Simulation summary

1. Cu₂FeSnTe₄ (I4̄2m): r²SCAN (remark: without scattering by electrons or spins) κ_lat along the a axis at 300 K from the phonon Boltzmann equation in r2SCAN 10.11 W m-1 K-1, lattice thermal conductivity along the b axis at 300 K (BTE, r2SCAN) 10.11 W m-1 K-1, c-axis κ_lat at 300 K from first-principles Boltzmann transport (r²SCAN) 9.28 W m-1 K-1, mean κ_lat at 300 K with no phonon–isotope scattering (r2SCAN phonon BTE) 10.03 W m-1 K-1, r2SCAN-BTE phonon thermal conductivity at 300 K, maximised over all directions 10.11 W m-1 K-1
2. chalcopyrite CdGeP2 (I-42d), gap: own, wavelength: 589, thickness: 500: r2SCAN with independent particles and HSEsol's gap, where absorption reaches 1 per μm optical absorption edge taken at α = 1 μm⁻¹ 1.97 eV